Task: estimate the HSE06 result for Zr on Al's site in wurtzite AlN (P63mc) (charge 0, spin 1/2, about Cs symmetry, nucleus: Al with 4 N at 1.87 to 1.91 Å, 3.3 Å from the atom with the most spin) (remark: the isotropic part lacks core polarization).
Answer: isotropic hyperfine parameter a for ²⁷Al 18.6 MHz and ²⁷Al anisotropic hyperfine constant b (A∥ = a + 2b) 1.54 MHz

Q: What does DD-PBE0 on HSE06 geometries give for Cr on Al's site in α-Al2O3 (R-3c) (charge +1, spin 1, about C1 symmetry, nucleus: Al with 6 O at 1.83 to 2.02 Å, 2.83 Å from the atom with the most spin) (remark: the isotropic part lacks core polarization)?
A: The isotropic hyperfine parameter a for ²⁷Al is 2.99 MHz and the ²⁷Al anisotropic hyperfine constant b (A∥ = a + 2b) is 0.93 MHz.